DFT results

TASK on r2SCAN geometries predicts that CdTe (F-43m) with Na on 6.25% of the Cd sites (9.0×10²⁰ cm⁻³) (periodic array of neutral dopants, at the undoped r2SCAN+rVV10 lattice, no spin-orbit coupling) (remark: not checked against measurements) has a calculated intrinsic band gap of the host material of 1.981 eV. r²SCAN gives an O atom (bonded to 1 In and 3 Zn; 3.42 Å from the defect) at an O vacancy with one H 2.4 Å away (charge -1; as H on metal; the missing O was bonded to 2 In, 1 Ga and 1 Zn; the metals nearest to the vacant site are In at 1.7 Å, Ga at 1.9 Å, Zn at 2.3 Å, In at 2.6 Å and Zn at 3.4 Å) in amorphous oxide with a metal composition of In:Ga:Zn = 1:3:6 (remark: such values missed their lab check; a learned potential made the glass; it may ionize in a larger cell; metals trap two of the electrons, and in HSE06 such forms are almost never as stable as charge +1) a C_Q (e²qQ/h) of ¹⁷O of -2.21 MHz and an EFG asymmetry parameter η of 0.21. HSE06 ΔSCF on r2SCAN geometries gives a pair made of O at the P position and H at an interstitial site in cubic GaP (charge +2, atom: O with 1 H at 0.98 Å and 2 Ga at 2.06 Å, part of the defect) (remark: such values missed their lab check; one k-point can split like atoms by about 0.3 eV) an O 1s core-level binding energy shift relative to substitutional O on the P site in charge state +1 of 1.72 eV. PBEsol on HSE06 geometries predicts that Ni on C's site in C [Fd-3m] (charge -1, spin 3/2, about Td symmetry, nucleus: C with 4 C at 1.52 to 1.55 Å, 3.92 Å from the atom with the most spin, mean of 12 alike) has a ¹³C Fermi contact term a of 8.79 MHz, a ¹³C anisotropic hyperfine parameter b (A∥ = a + 2b) of 1.11 MHz and a spin density integrated over the atom's Voronoi cell of 0.025 electrons. PBE0-D3(BJ)/SMD//B3LYP-D4 gives the aqueous cleavage of the Sn-O bond of Sn(CH3)2(OH)-OSn(OH)2CH3 (a cluster model of a tin-oxo resist) by F⁻ (3 further explicit waters, etchant at 1 mol/L, a path on which the metal first binds the new group) (remark: this method missed its lab check; the change with temperature is unreliable; rough, as its top isn't a saddle; the metal has fewer neighbors than in many solids, so may react far more easily than its film; the metal may hold too few waters; ωB97M-V's barriers on metals are below measured ones; forms with a further bridge, which can be much lower, were left out) a log10(k_Eyring/s⁻¹) per bond at 80 °C with 1 mol/L etchant of 6.5. r2SCAN molecular dynamics predicts that the Te PKA in Sb2Te3 (tetradymite structure, bonded to 6 Sb, 140-atom cell at 0 K, at r2SCAN+rVV10's lattice, kicked about 3° off [11-20], 45° from pointing at a bonded neighbour, on a line that passes 0.2 Å from the Te atom 4.3 Å ahead, one trajectory after a recoil of 22.6 eV) has a recoil atom kinetic energy after 78.05 fs of 0.09 eV, a recoil atom kinetic energy after 116.8 fs of 0.07 eV, a recoil atom kinetic energy after 177.56 fs of 0.07 eV, a recoil atom kinetic energy after 267.11 fs of 0.31 eV, a recoil atom kinetic energy after 394.61 fs of 0.21 eV and a recoil atom kinetic energy after 589.61 fs of 0.24 eV. HSE06 on r2SCAN geometries predicts that a Ga atom (bonded to 5 O; to 4 O without the defect; 3.21 Å from the defect) at an O vacancy (charge 0; the missing O was bonded to 3 Ga; nearest metals Ga at 1.5 Å, Ga at 1.5 Å, Ga at 2.4 Å, Ga at 3.0 Å and Ga at 3.0 Å) in amorphous In-Ga oxide (In:Ga = 1:2) (remark: such values missed their lab check; a learned potential made the glass) has a ⁷¹Ga NMR quadrupolar coupling parameter C_Q of -20.8 MHz. r2SCAN + transition-state theory with r2SCAN vibrations gives the Si vacancy on Si-terminated C11b MoSi2(112) (top atoms shifted to the lowest form found in the cut's own cell) (remark: this method missed its lab check on pure metals' adatoms; may depend on the cell's size; this form of the face wouldn't be stable in equilibrium) a log10 D of the defect itself, not weighted by its concentration, in cm²/s at 300 °C along [11-1] of -10.5. r²SCAN predicts that a pair made of Zr at the Al position and Zr at the Al position in w-AlN (in its lowest form at each charge) (remark: the spin is unsure; not checked against measurements) has a lowest principal elastic dipole moment at charge 0 (positive sign: defect expands the lattice) of 11.9 eV, an intermediate eigenvalue of the elastic dipole tensor in charge state 0 (positive for lattice expansion) of 31.2 eV and a highest principal component of the elastic dipole tensor, P_max (charge state 0, positive for expansion of the host) of 31.6 eV. r2SCAN+rVV10 gives the reaction O-Sb(NMe2)2* + H2O → O-Sb(NMe2)(OH)* + HNMe2 (co-reactant's ligand exchange; following O-H* + Sb(NMe2)3 → O-Sb(NMe2)2* + HNMe2; the grafted Sb is bonded to one O of the surface) on α-cristobalite SiO2(101) with 4.9 single silanols per nm² (1.63 nm² cell) (remark: this method missed its lab check on barriers; a higher saddle may lie on the way; other bonds change too; the saddle covers only a later part of the step) an overall activation energy, largest rise from any state to a later one, with desorption included of 0.45 eV. r²SCAN gives a pair made of S at the O position and an O vacancy defect in β-Ga2O3 [C2/m] (on the O site with 3 Ga neighbours at a mean 1.91 Å and the O site with 3 Ga neighbours at a mean 1.91 Å, net spin 1 μB at charge +1 and 0 μB at charge 0, in a metastable form at charge 0) (remark: one charge is never the lowest (negative U); such values missed their lab check) a Franck–Condon relaxation energy in charge state +1 after a vertical transition from charge state 0 of 1.45 eV, a SHR in charge state +1, from the geometry of charge state 0 of 54, an effective vibrational energy ħΩ of the charge +1 state along the +1/0 configuration coordinate of 23 meV, a Franck–Condon relaxation energy in charge state 0 after a vertical transition from charge state +1 of 1.08 eV, a SHR in charge state 0, from the geometry of charge state +1 of 39 and an effective vibrational energy ħΩ of the charge 0 state along the +1/0 configuration coordinate of 22 meV. rev-vdW-DF2 gives an ordered monolayer of the phosphonic acid C18H39O3P (R-PO(OH)2 → RPO3H* + ½ H2, R = octadecyl) on bare WC(0001), ending in W (3.9 molecules per nm², 2 per cell) (remark: this kind of calculation missed its lab check; such changes were mostly too negative) a ΔΦ of -2.82 eV. RPBE predicts that Rh at the Σ3 (111)[1-10] symmetric tilt grain boundary of bcc Mo (one solute atom per 0.69 nm²) (remark: only its sign in r2SCAN was checked against measurements) has a free-surface minus interface segregation energy per solute atom (Rice-Wang, negative = embrittling), with the most stable site on either fracture surface of 0.01 eV. LAK on r2SCAN geometries predicts that an O atom (bonded to 1 In and 2 Ga; 3.74 Å from the defect) at interstitial H (charge -1; as H on metal; nearest metals In at 2.0 Å, In at 2.0 Å, Ga at 2.6 Å, Zn at 3.2 Å and In at 3.3 Å) in amorphous In-Ga-Zn oxide (In:Ga:Zn = 2:3:1) (remark: such values missed their lab check; a learned potential made the glass; usually not the lowest form at this charge) has a C_Q (e²qQ/h) of ¹⁷O of 5.80 MHz. HSE06 predicts that Hg at the Ge position in rutile GeO2 (in its lowest form at each charge) (remark: the supercell may bias an open shell's anisotropy; not checked against measurements) has a defect level E(0/-1) − Ev, hydrostatic strain with ΔV/V₀ = -1.5% of 1.783 eV, a defect level E(0/-1) − Ev, hydrostatic strain with ΔV/V₀ = +1.5% of 1.546 eV, a (0/-1) charge transition level above the VBM at +2% biaxial strain in the (001) plane of 1.350 eV, a CTL (0/-1) referenced to the valence band edge at -1% strain, uniaxial loading along [100] of 1.713 eV and a CTL (0/-1) referenced to the valence band edge at +1% strain, uniaxial loading along [100] of 1.622 eV. r2SCAN+rVV10 gives the ligand transfer Cl* + Zn(C2H5)2 → C2H5* + ZnCl(C2H5), which hands C2H5 to a top La atom (originally bonded to 8 Cl) on LaCl3(10-10) (1.96 nm² cell) an equilibrium length of the newly formed C-La bond in the optimized product structure of 2.66 angstrom.